{"compound": "Al5P2As3", "space_group": "I-4m2", "system": "+2% biaxial strain in the (110) plane", "method": "BLYP", "one-third of the trace of the high-frequency dielectric tensor": 8.619, "long-wavelength index of refraction (isotropic average)": 2.936}